DFT results

triclinic Te2O3ClF (space group P1); HSE06+D3; ρ: 4.561 g cm⁻³; average distance from each atom to its closest neighbor: 1.967 Å; unit cell dimension a: 5.308 Å; unit-cell parameter b: 6.578 Å; unit-cell edge length c: 8.017 Å; mean nearest-neighbour distance of F: 1.912 Å
Ga2AlAsS3 (space group Cm); r2SCAN; ρ: 3.563 g cm⁻³; average distance from each atom to its closest neighbor: 2.268 Å; unit cell dimension a: 12.73 Å; unit-cell parameter b: 3.785 Å; unit-cell edge length c: 6.616 Å; ∠(a, c) of the conventional cell: 99.33 °